Computed values

Compound	Symmetry	System	Method	Remark	Result
rutile tin(IV) oxide	-	point defect N_O, net spin 1 μB at charge 0 and 0 μB at charge -1	HISS + one-dimensional multiphonon theory with HSE06 coupling	other routes probably dominate; such values missed their lab check badly, and real capture can be far faster	direct MPE hole capture cross section at room temperature (initial charge -1) 2.5e-23 cm²
β-trisilicon tetranitride	-	B_Si-O_N complex, on the N site with 3 Si neighbours at a mean 1.74 Å, net spin 1 μB at charge -1 and 0 μB at charge -2, in a metastable form at charge -2	r2SCAN + one-dimensional multiphonon theory with HSE06 coupling	one charge is never the lowest (negative U); the pair isn't bound at some charges; such values missed their lab check badly, and real capture can be far faster	electron capture cross-section σ_n at room temperature via direct multiphonon emission, defect charge q = -1 before capture 7.9e-21 cm²
α-gallium mononitride	-	B_Ga-Li_Ga complex, net spin 1 μB at charge +1 and 0 μB at charge 0, in a metastable form at charge +1	HISS + one-dimensional multiphonon theory with HSE06 coupling	the same atoms are lower as another defect; such values missed their lab check badly, and real capture can be far faster	direct MPE hole capture cross section at room temperature (initial charge 0) 2.1e-15 cm²
monoclinic indium gallium zinc oxide	P2/m	Li_Zn-Si_Ga complex, with its cations ordered, net spin 1 μB at charge +1 and 0 μB at charge 0	DD-r2SCAN + one-dimensional multiphonon theory with HSE06 coupling	other routes probably dominate; such values missed their lab check badly, and real capture can be far faster	electron capture cross-section σ_n at room temperature via direct multiphonon emission, defect charge q = +1 before capture 1e-21 cm²
zincblende SiGe	-	point defect Ir_Si, an ordered alloy, net spin 1 μB at charge 0 and 0 μB at charge -1	DD-r2SCAN + one-dimensional multiphonon theory with HSE06 coupling	the same atoms are lower as another defect; the spin is unsure; from an extrapolated curve; other routes probably dominate; such values missed their lab check badly, and real capture can be far faster	direct MPE hole capture cross section at room temperature (initial charge -1) 2.9e-24 cm²
monoclinic hafnium dioxide	-	Ba_Hf-V_O complex, on the O site with 3 Hf neighbours at a mean 2.08 Å, net spin 1 μB at charge -1 and 0 μB at charge -2	HISS + one-dimensional multiphonon theory with HSE06 coupling	depends on where the coupling is taken; such values missed their lab check badly, and real capture can be far faster	electron capture cross-section σ_n at room temperature via direct multiphonon emission, defect charge q = -1 before capture 2.9e-19 cm²
tetragonal strontium titanium oxide	I4/mcm	point defect Tc_Ti, net spin 1 μB at charge +2 and 2 μB at charge +1	HSE06 + one-dimensional multiphonon theory	the carrier changes its orbital on the way; depends on the cell's size; may include a distortion of the host itself; from an extrapolated curve; other routes probably dominate; such values missed their lab check badly, and real capture can be far faster	electron capture cross-section σ_n at room temperature via direct multiphonon emission, defect charge q = +2 before capture 1.1e-17 cm²; electron capture cross-section σ_n at 150 K via direct multiphonon emission, defect charge q = +2 before capture 7.9e-18 cm²; electron capture cross-section σ_n at 450 K via direct multiphonon emission, defect charge q = +2 before capture 2e-17 cm²; C_n (300 K, direct multiphonon capture, defect charge q = +2 before capture) 1.3e-10 cm³/s; local Arrhenius activation energy of the electron-capture cross-section σ_n at about 300 K, trap charge +2 before capture 0.03 eV
sphalerite zinc monoselenide	-	point defect Pb_Zn, net spin 0 μB at charge +2 and 1 μB at charge +1	HISS + one-dimensional multiphonon theory with HSE06 coupling	other routes probably dominate; such values missed their lab check badly, and real capture can be far faster	direct MPE hole capture cross section at room temperature (initial charge +1) 5.5e-21 cm²